DFT results

hexagonal GaN, molybdenum substitutional on gallium (Mo_{Ga}), charge +2, spin 1/2, about Cs symmetry, nucleus: Ga with 4 N at 1.91 to 2.02 Å, 3.25 Å from the atom with the most spin, mean of 2 alike by r²SCAN on HSE06 geometries (remark: the isotropic part lacks core polarization; in a test radical the isotropic part was over 25% off the all-electron value) => isotropic ⁶⁹Ga hyperfine coupling a 75.5 MHz, axial ⁶⁹Ga hyperfine coupling b (A∥ = a + 2b) 4.91 MHz